cubic LaNi2(100) on monoclinic Nb2Se3(10-1) by r2SCAN+rVV10 => Φ(film) − Φ(substrate) -1.90 eV